DFT results

hybrid DFT (HSE06) predicts that BiPd2Sb5Zr4 in I-42m (remark: doubtful: it includes the strain energy of another functional's geometry) has an energy of mixing from Zr2PdSb3 and Zr2PdBi3 in the P-4m2 structure of 15.46 meV/atom.
r2SCAN+SOC predicts that a neutral Ag vacancy (site 4 of 7) in PtPdAg14 in Amm2 (32-atom cell, from the pure elements) (remark: doubtful: it includes the strain energy of another functional's geometry) has a formation energy of 0.8 eV.
MACE-MPA-0+D3(BJ) (machine-learned potential) predicts that GaO5SrTa in C2/c (remark: without LO-TO splitting) has a highest zone-center phonon of 884 cm-1.
DFT (PBEsol) predicts that Mg2NiO4Zn in Cmmm (remark: not the ground state) has a longitudinal speed of sound in a polycrystal of 7.691 km/s, a transverse speed of sound in a polycrystal of 4.347 km/s and an elastic Debye temperature of 684.3 K.
rMGGAC predicts that GaHf3N2 in P6_3/mmc has a density of states within about 0.4 eV of the Fermi level of 0.328 states/eV per atom.
vdW-DF-cx gives the (010) surface plane of CoPSc in Pnma (film thickness 9.3 Å) a density of states within about 0.2 eV of the Fermi level of 0.743 states/eV per atom.
DFT (r2SCAN) predicts that CaLaCuSe2Te in Cmcm has a lattice constant a of 4.166 Å, a lattice constant b of 13.66 Å and a lattice constant c of 11.77 Å.
SOGGA gives a Zn-on-In substitution (Zn(In)) in Ba2Ga3Ge4In in P-4m2 (1 in every 4 substituted) (remark: doubtful: it includes the strain energy of another functional's geometry) a substitution energy of -0.3 eV.
SOGGA gives Co2Ir3NiY6Zn3 in Imm2 (remark: doubtful: it includes the strain energy of another functional's geometry) a formation energy of -0.5 eV/atom.
TASK gives the (100) surface of HfAu4Ga in Cmmm (7.3 Å film) a work function of 4.4 eV.
MS-B86bl predicts that AlInPSb in P3m1 has a density of states within about 0.4 eV of the Fermi level of 0.076 states/eV per atom.
DFT (r2SCAN) gives YbMn2Ge2 in I4/mmm (remark: doubtful: it includes the strain energy of another functional's geometry) a formation energy of -0.5 eV/atom.
DFT (r2SCAN) gives Cd2Se4Sn in I-4 an electron effective mass of 0.14 m_e.
AM05 gives Cu2Pt6Zn in Fmmm a density of states within about 0.4 eV of the Fermi level of 0.910 states/eV per atom.
DFT (PBEsol) gives a slab cut parallel to the (11-20) plane of BaGe2YZn2 (film thickness ~8 Å, plane indexed on the ordered lattice, Cd replacing the outermost Zn atoms) a work function of 3.6 eV.
DFT (r2SCAN) gives a P-on-O substitution (P(O)) (next to 6 La) in CdLa3O4 in Pm-3m (6.25% P substitution) a lattice constant a of 5.194 Å, a mean distance from the doped site to its 6 nearest neighbours of 2.710 Å and a change in volume per atom of 4.121 %.
DFT (PBEsol) predicts that the (10-10) surface of MgVN2 in R-3m (5.0 Å film) has a calculated band gap of 0.0 eV.
DFT (PBEsol) predicts that a slab cut parallel to the (010) plane of CuInS2 (film thickness ~8 Å, plane indexed on the ordered lattice, O replacing the outermost S atoms) has an ionization potential of 4.8 eV.
DFT (r2SCAN) predicts that an As-on-S substitution (As(S)) (next to 4 Ge and 2 Sn) in Ge2SSnTe2 in Pm (1 in every 4 substituted) (remark: doubtful: the cells may differ in a second way, such as a distortion that only some of them made, so their differences needn't come from the stated change) has a lattice constant a of 7.135 Å, a lattice constant b of 4.117 Å, a lattice constant c of 11.16 Å, a mean distance from the doped site to its 6 nearest neighbours of 2.875 Å and a change in volume per atom of -4.437 %.
DFT (PBEsol) gives a slab cut parallel to the (100) plane of BiCaPd (film thickness ~11 Å, plane indexed on the ordered lattice, Sb replacing the outermost Bi atoms) a mean distance to the nearest neighbour of 2.793 Å, a height between the outermost atoms of 10.61 Å and a distance from a replaced site to the nearest atom of the rest of the film of 2.633 Å.
HSE03 gives a F-on-O substitution (F(O)) (site 2 of 3) in Cs2LiMnO4 in Cmc2_1 (1 in every 16 substituted) a calculated widest gap near the Fermi level of 3.238 eV, a calculated gap between filled and empty levels of 3.238 eV, a net spin moment of the cell of 9 μB and a largest spin moment on one atom of 2.455 μB.
DFT (r2SCAN) predicts that a Pb-on-Pt substitution (Pb(Pt)) in Ca2NNiPt in P4/mmm (1 in every 6 substituted) has a lattice constant a of 5.011 Å, a lattice constant c of 3.517 Å, a mean distance from the doped site to its 8 nearest neighbours of 3.174 Å and a change in volume per atom of 2.121 %.
MS-PBEl predicts that a neutral Hf vacancy defect (Vac(Hf)) in Al3CoCuHf3Rh in P-6 (27-atom supercell) has a density of states within about 0.4 eV of the Fermi level of 0.520 states/eV per atom.
hybrid DFT (HSE06) gives the (001) surface plane of GeSc3Te2 in Fddd (film thickness 18.0 Å) a calculated band gap of 0.0 eV.